First-principles data

formula  symmetry  theory  net spin moment [μB per atom]
BaCu9P2  I4/mmm, tetragonal  r2SCAN  0.00
Li2AgIn  F-43m, cubic  r2SCAN  0.00
TaGa4  Im-3m, cubic  PBEsol  0.00
RbTl3(TeO3)2  P21, monoclinic  r2SCAN+rVV10  0.00
Ru5B7  P-6m2  r2SCAN  0.00
TeIBr  Pnma, orthorhombic  optB86b-vdW  0.00
Pt2Ge  I4/mmm, tetragonal  r2SCAN  0.00
RbTlI3Br  I4mm, tetragonal  r2SCAN  0.00
NaPb7S8  Fm-3m, cubic  PBEsol  0.00
RbSn2Br5  I4/mcm, tetragonal  r2SCAN+rVV10  0.00
ThAu2  P6/mmm, hexagonal  r2SCAN  0.00
Mg4ScO4N  I4/mmm  r2SCAN  0.00
BiScN2  R-3m  r2SCAN+rVV10  0.00
HfZrSi2  Amm2, orthorhombic  r2SCAN+rVV10  0.00
ZrP2S6  P42/m, tetragonal  HSE06+D3  0.00
ScZrRhZn  F-43m, cubic  PBEsol  0.00